DFT results

DFT (r2SCAN) gives CuFe5N4 (space group P-4m2) a volumetric mass density of 5.97 g/cm3, an energy above the convex hull of competing phases of 134 meV per atom, an atomisation energy per atom of 4.63 eV atom⁻¹ and a density of states at the Fermi level of 0.33 per eV per atom.

DFT (r2SCAN) gives Ag3InHfO5 (space group Cc) a calculated band gap of 1.4 eV.

DFT (r2SCAN) gives a (-1 2 1)-oriented surface of Al2Si2O7 (space group P-1) a γ_surf of 1.4 J/m².

DFT (r2SCAN) predicts that ScInN2 (space group P2/m) has a net spin moment of 0.0 μB per atom.

r2SCAN+rVV10 gives Co3Sn3As4 (space group P21/c) a cell volume per atom of 18 A^3/atom.

DFT (r2SCAN) gives CaZrO (space group P-3m1) a volumetric mass density of 4.49 g/cm3, an energy above the convex hull of competing phases of 261 meV per atom, an atomisation energy per atom of 5.42 eV atom⁻¹ and a density of states at the Fermi level of 0.44 per eV per atom.

PBEsol+DMFT at 600 K, paramagnetic gives YTi3O6 (space group Ia-3) (double counting: following, bands: pbesol, kelvin: 600) a PM-phase electronic gap within DMFT of 0.3 eV, a maximum persistent local moment μ_loc (one Cartesian component, paramagnetic DMFT) of 0.93 Bohr magnetons and a largest unscreened (instantaneous) local moment along one axis within DMFT of 1.32 Bohr magnetons.

r2SCAN+rVV10 predicts that Ag2BiGeO5 (space group P4/nmm) has a net spin moment of 0.0 μB per atom.

DFT (r2SCAN) gives the (111) surface of SmCoSi2 (space group Cmcm) (no spin) a γ_surf of 1.6 J/m².

DFT (r2SCAN) gives ThMn3Ni2 (space group P6/mmm) a volumetric mass density of 8.79 g/cm3, an energy above the convex hull of competing phases of 1 meV per atom, an atomisation energy per atom of 4.38 eV atom⁻¹ and a density of states at the Fermi level of 0.79 per eV per atom.

DFT (r2SCAN) predicts that V5Mn4Al2Si (space group P-3m1) has a B0 of 112 GPa.

DFT (r2SCAN) predicts that a (1 0 0)-oriented surface of Ti2V3N5 (space group C2/m) has a γ_surf of 1.8 J/m².

DFT (r2SCAN) predicts that CaGd4Y11Ru4I20 (space group P1) has a heat of formation of -1.3 eV atom⁻¹.

DFT (r2SCAN) gives Ba3IrO6 (space group R-3) a calculated band gap of 0.8 eV.

r2SCAN+U+rVV10 predicts that Sn2VO6 (space group C2/m) has a heat of formation of -1.9 eV atom⁻¹.

DFT (r2SCAN) predicts that CoSn (space group P6/mmm) has a B0 of 111 GPa.